Calculated properties

tausonite (TiSrO3), interstitial B atom
functional: HSE06
remark: a lower state may be missing; this method missed its lab check
highest stable charge: 3 e
lowest stable charge: 0.00 e

rutile SnO2, Ru at the Sn position
functional: HSE06
highest stable charge: 1 e
lowest stable charge: 0.00 e

cubic Sc2O3, Sb at the Sc position, lattice site of multiplicity 8 and Wyckoff letter a, bonded to 6 O, bond lengths averaging 2.12 Å
functional: DD-RSH-CAM
remark: a further charge may be stable
highest stable charge: 2 e
lowest stable charge: 0.00 e

3C-SiC (space group F-43m, cubic), interstitial Ar atom
functional: HSE06
remark: the carriers may be the host's own; a lower state may be missing; this method missed its lab check
highest stable charge: 2 e
lowest stable charge: 0.00 e

bixbyite Y2O3, interstitial Mg atom
functional: HSE06
remark: a further charge may be stable; a lower state may be missing; this method missed its lab check
highest stable charge: 2 e
lowest stable charge: 0.00 e

GaInZnO4 (space group R3m, rhombohedral), Mg at the Ga position
functional: HSE06
remark: a lower state may be missing; the carriers may be the host's own; a charge may not be stable; a further charge may be stable; not checked against measurements
highest stable charge: 1 e

diamond cubic Si, substitutional Te impurity
functional: DD-RSH-CAM
remark: a further charge may be stable
highest stable charge: 2 e
lowest stable charge: 0.00 e

ZrO2 (space group Pca2_1, orthorhombic), Ca at the Zr position
functional: HSE06
remark: a further charge may be stable
highest stable charge: 0.00 e
lowest stable charge: -2 e

free-standing puckered GeSe ML with Sb at one Ge site
functional: HSE06
highest stable charge: 1 e
lowest stable charge: -1 e

alpha-GeTe (space group R3m), Br on Te's site
functional: DD-RSH-CAM
remark: this method missed its lab check
highest stable charge: 1 e
lowest stable charge: 0.00 e

Al3YN4 (space group Cm, monoclinic), W at the Y position, alloy with ordered site occupancies
functional: HSE06
highest stable charge: 3 e
lowest stable charge: 0.00 e

zinc-blende GeSi, Re at the Ge position
functional: r²SCAN with HSE06 band edges
highest stable charge: 0.00 e
lowest stable charge: -1 e

α-Al2O3, interstitial W atom
functional: HSE06
remark: a lower state may be missing; this method missed its lab check
highest stable charge: 6 e
lowest stable charge: -2 e

2H-WS2 (space group P6_3/mmc, hexagonal), As at the S position
functional: DD-RSH-CAM
remark: this method missed its lab check
highest stable charge: 0.00 e
lowest stable charge: -1 e

monoclinic HfO2, interstitial Mg atom
functional: DD-RSH-CAM
remark: the carriers may be the host's own; a lower state may be missing; a further charge may be stable; this method missed its lab check
highest stable charge: 2 e
lowest stable charge: 0.00 e

ZrHfO4 (space group Cmmm, orthorhombic), Sc at the Hf position
functional: r²SCAN with HSE06 band edges
remark: a further charge may be stable; this method missed its lab check
highest stable charge: 0.00 e
lowest stable charge: -1 e